Computed values

| Crystal | System | Functional | Remark | Result |
|---|---|---|---|---|
| the gas-phase dissociative ionization e⁻ + CuH(vtms) → CuH + SiMe3(vinyl)⁺ + 2 e⁻ | vtms: vinyltrimethylsilane | CCSD(T)//ωB97X-D3(BJ) | not checked against measurements | thermodynamic threshold energy at 0 K 10.72 eV |
| Ga$_2$O$_3$ in the amorphous phase | O atom (bonded to 3 Ga; 3.04 Å from the defect) at an O vacancy (charge 0; the missing O was bonded to 2 Ga; nearest metals Ga at 1.4 Å, Ga at 1.6 Å, Ga at 2.7 Å, Ga at 3.6 Å and Ga at 3.6 Å) | r²SCAN | not checked against measurements; a learned potential made the glass; with the core hole its sign may differ | initial-state contribution to the O 1s binding energy shift from the average over O atoms in the defect-free film 0.27 eV; initial-state contribution to the O 1s binding energy shift, referenced to the same atom with no defect present -0.13 eV |
| OH-terminated α-cristobalite SiO$_2$(101) with 4.9 single Si-OH groups per nm² | band of the O-H stretch of hydrogen-bonded OH bonded to Si (one mode per cell) at the reacting site after the step O-H* + Hf(MeCp)2Me(OMe) → O-Hf(MeCp)2Me* + MeOH, slab model with a cell area of 1.6 nm² | GGA-PBEsol | such values missed their lab check in r2SCAN+rVV10; the product may have lower forms | ν̃_harm 3371 cm^-1 |
| Si(NH$_2$)$_3$-N(CH$_3$)SiH$_3$ + H2O (aq), TS3 of Si-N cleavage, SiCN cluster model | 3 further explicit waters, in pure water, associative path; at this point: Si-O forms | B3LYP-D4/C-PCM | - | r(Si–N_leaving) 1.772 Å; magnitude of the imaginary vibrational frequency 169 cm^-1; length of the forming Si–O bond 2.483 Å; angle between the forming bond and the leaving-group bond 171 deg |
| amorphous In-Ga oxide (In:Ga = 1:1) | O atom (bonded to 2 In and 1 Ga; 3.12 Å from the defect) at interstitial H (charge -1; as a hydroxyl; nearest metals Ga at 2.5 Å, In at 2.5 Å, In at 2.7 Å, In at 2.7 Å and In at 2.8 Å) | LAK on r²SCAN geometries | such values missed their lab check; a learned potential made the glass; it may ionize in a larger cell; metals trap two of the electrons, and in HSE06 such forms are almost never as stable as charge +1; includes a lasting rearrangement of the glass | C_Q(¹⁷O) 4.95 MHz |
| a-In–Ga–Zn–O with cation ratio In:Ga:Zn = 2:1:2 | Zn atom (bonded to 4 O; 3.28 Å from the defect) at an O vacancy holding two H (charge +2; as one H on metal and a hydroxyl; the missing O was bonded to 2 In and 1 Zn; nearest metals In at 1.8 Å, Zn at 2.5 Å, Zn at 2.7 Å, In at 2.8 Å and Zn at 3.2 Å) | r²SCAN | such values missed their lab check; a learned potential made the glass; the structure isn't a minimum in HSE06; includes a lasting rearrangement of the glass; the sign means little, as η is near 1 | ⁶⁷Zn quadrupole coupling C_Q (eQV_zz/h) 10.8 MHz; η$_Q$ 1 |
| clean (2×2) adatom-reconstructed Si(111) surface, with rest atoms, after uptake of 3.9 I atoms/nm² | removal of one surface atom as SiI2(g), in-plane supercell area: 1.53 nm2 | rev-vdW-DF2//r²SCAN+rVV10 | not checked against measurements; a rebuilt layer, which a real surface needn't reach; an upper bound | energy required for removal at the least strongly held site found, any ligands being taken from the surface 4.62 eV |
| AlCl$_2$(ads) → AlCl(ads) + Cl(ads) on Al-terminated NiAl(100) | - | rev-vdW-DF2 | this method puts whole depositions too far uphill | reaction energy at infinite separation of the adsorbed species -0.57 eV |